First-principles data

rhombohedral HfBi$_2$CaO$_6$ [#146]; r2SCAN shifted to the HSE06 gap+SOC; photon energy at which the direct absorption coefficient reaches 1 μm⁻¹ 3.75 eV; calculated optical absorption onset relative to E$_g$ 0.05 eV; photon energy at which the direct absorption coefficient reaches 10 μm⁻¹ 3.84 eV; α$_{dir}$(589 nm) 0.00 per μm; ideal solar conversion efficiency of a 0.5 micron thick PV cell without phonon-assisted absorption 0.4 %
tetragonal CuK$_2$F$_4$ [#139]; hybrid DFT (HSE06); calculated band gap 2.82 eV
hexagonal Ru$_6$CaAs$_4$ [#187]; DFT (r2SCAN); resistivity × MFP, worst axis 27.2 ×10⁻¹⁶ Ω m²
Ca2Mn12P7 [P-6]; DFT (r2SCAN); compression modulus 82 GPa
orthorhombic GaPd$_{14}$Ge [#38]; DFT (r2SCAN); nearest-neighbour Pd–Ge distance 2.53 Å; nearest-neighbour Pd–Ga distance 2.55 Å; smallest palladium–palladium separation d$_{min}$ 2.68 Å
tetragonal Zn$_3$TiZr$_2$ [#123]; DFT (r2SCAN); compression modulus 117 GPa
hexagonal ZnO [#186]; DFT (r2SCAN); ΔE$_{hull}$ 0.0 meV per atom; cohesive energy (E$_{coh}$) 3.79 eV atom⁻¹; density 5.73 g/cm³; vs experiment: ZnO (wurtzite, P63mc): cohesive energy 3.76 eV per atom, density 5.7 g/cm³ (300 K)
C12H7F4I2NO [P-1]; r2SCAN+rVV10; average volume per atom 12.6 Å³ per atom
tetragonal Ag$_2$MgCa$_2$ [#127]; DFT (r2SCAN); imaginary part of the interband dielectric function at 3 eV 3.1; imaginary part of the interband dielectric function at 5 eV 2.6
orthorhombic PdLa$_3$Si$_2$ [#62]; DFT (r2SCAN); La 5d contribution to N(E$_F$) in states per eV per La atom 0.58; La 4f contribution to N(E$_F$) in states per eV per La atom 0.052; Pd 4d contribution to N(E$_F$) in states per eV per Pd atom 0.12; Si 3p contribution to N(E$_F$) in states per eV per Si atom 0.20
orthorhombic IrYSi [#62]; DFT (r2SCAN); enthalpy of formation -1.14 eV atom⁻¹
SrIn3Ga2 [Immm]; DFT (r2SCAN); electron occupation of the 4p subshell per gallium atom 2.3; gallium 4p band centre (filled states only, Fermi level at zero) -3.13 eV
trigonal Ga$_2$Cu$_2$ScCa [#164]; DFT (r2SCAN); imaginary part of the interband dielectric function at 0.5 eV 24; imaginary part of the interband dielectric function at 0.75 eV 25; imaginary part of the interband dielectric function at 1 eV 12; imaginary part of the interband dielectric function at 1.25 eV 11; imaginary part of the interband dielectric function at 1.5 eV 19; imaginary part of the interband dielectric function at 2 eV 16
Sr3Ni2Sb4 [C2/m]; r2SCAN+rVV10; stiffness coefficient c$_{11}$ 73.3 GPa; stiffness coefficient c$_{12}$ 38.8 GPa; stiffness coefficient c$_{13}$ 32.0 GPa; stiffness coefficient c$_{22}$ 123 GPa; stiffness coefficient c$_{23}$ 43.6 GPa; stiffness coefficient c$_{33}$ 79.8 GPa
monoclinic BeGeAsP [#9]; DFT (r2SCAN); electron effective mass for density of states calculations 0.58 mₑ; conduction-band effective DOS at 300 K 1.1e+19 cm^-3; energy difference between the first and second conduction bands 0.00 eV; effective hole mass 0.32 mₑ; m$_h$* (DOS) 0.58 mₑ; effective valence band density of states (300 K) 1.1e+19 cm^-3
rhombohedral Co$_7$Mo$_6$ [#166]; DFT (r2SCAN); average atomic basin volume of molybdenum from Bader analysis 14.6 Å^3; average atomic basin volume of cobalt from Bader analysis 11.3 Å^3
Na3CeNp2Se6 [C2/m]; r2SCAN+rVV10; μ_Ce 1.05 μB; μ_Np 3.73 μB
Tl2MnScO6 [P1]; DFT (r2SCAN); magnitude of the Mn spin magnetic moment with spin-orbit coupling 3.22 μB
BaGeTeO6 [P-31c]; DFT (r2SCAN); O quadrupolar coupling magnitude 6.27 MHz; highest ν$_{NQR}$(O) 1.72 MHz
MnONH [R3m]; r2SCAN+rVV10; electron effective mass for density of states calculations 5.5 mₑ; conduction-band effective DOS at 300 K 3.3e+20 cm^-3; gap to the next-higher conduction band in the same spin channel 0.75 eV; effective hole mass 5.7 mₑ; m$_h$* (DOS) 19 mₑ; effective valence band density of states (300 K) 2e+21 cm^-3
monoclinic Sc$_3$Y$_2$Si$_4$ [#14]; DFT (r2SCAN); stiffness coefficient c$_{46}$ 3.7 GPa
hexagonal SnZr$_5$Sb$_3$ [#193]; DFT (r2SCAN); average volume per atom 22.1 Å³ per atom
cubic AuAgSc$_2$ [#225]; DFT (r2SCAN); average volume per atom 19.6 Å³ per atom
tetragonal HfMn$_2$S$_4$ [#91]; r2SCAN shifted to the HSE06 gap; calculated optical absorption onset relative to E$_g$ 0.75 eV; photon energy at which the direct absorption coefficient reaches 10 μm⁻¹ 2.95 eV; α$_{dir}$(589 nm) 0.97 per μm; ideal solar conversion efficiency of a 0.5 micron thick PV cell without phonon-assisted absorption 15.5 %
CrCoIr2 [Pmm2]; DFT (r2SCAN); Cr 3d contribution to N(E$_F$) in states per eV per Cr atom 0.72; Co 3d contribution to N(E$_F$) in states per eV per Co atom 0.95; Ir 5d contribution to N(E$_F$) in states per eV per Ir atom 0.50
VO(S2O7)(SO4) [P-1]; r2SCAN+rVV10; stiffness coefficient c$_{24}$ 1.1 GPa; stiffness coefficient c$_{25}$ 1.8 GPa; stiffness coefficient c$_{26}$ -0.4 GPa; stiffness coefficient c$_{34}$ -1.7 GPa; stiffness coefficient c$_{35}$ -8.7 GPa; stiffness coefficient c$_{36}$ -1.4 GPa
Na3MnNp2N6 [C2/m]; DFT (r2SCAN); avg. Bader charge (Na) 0.85 e; avg. Bader charge (Mn) 1.50 e; avg. Bader charge (Np) 2.30 e; avg. Bader charge (N) -1.44 e
Ba2In2O5 [C2/c]; DFT (r2SCAN); CBM effective mass 0.28 mₑ
Rb3Cr2PuSe6 [C2/m]; r2SCAN+rVV10; average volume per atom 26.7 Å³ per atom
orthorhombic CuSeO$_4$ [#62]; DFT (r2SCAN); Pugh ratio (K/G) 2.10; longitudinal sound velocity v$_L$ 4.70 km/s; shear wave velocity 2.54 km/s; average speed of sound 2.83 km/s; Debye temperature 364 K; minimum lattice contribution to the thermal conductivity 1.0 W/m-K
KY(SO4)2 [P-3]; DFT (r2SCAN); average volume per atom 15.6 Å³ per atom
triclinic V$_9$Te$_8$ [#1]; DFT (r2SCAN); CBM effective mass 13.00 mₑ